crystal & case & functional & remark & jump distance [Å] & maximum net host-atom displacement Δr$_{max}$ for the jump [Å] & E$_{TS}$ − E(shallower site) for that single hop at coarser settings [eV] & barrier height of that single hop above the lower of its two minima, at coarser numerical settings [eV] \\
\hline
non-crystalline Sc$_2$O$_3$ & one He atom, at one cell's bottleneck, in a ring of 4 Sc and 4 O atoms, centred 1.5 Å from the nearest atom of the undisturbed glass, closest contact He to O 2.04 Å & r2SCAN+rVV10 & a learned potential made the glass & 4.9 & 0.3 & 0.84 & 0.90 \\